First-principles data

MnFeCo2 in P4/mmm, dilute Li solute by r2SCAN → dissolution energy of lithium 1.16 eV, Li dissolution enthalpy under solute-saturated conditions 1.16 eV, Li impurity relaxation volume Ω_rel 0.6 Å^3
BaPt2Al5 in Immm, (103) surface plane by r2SCAN → workfunction 3.7 eV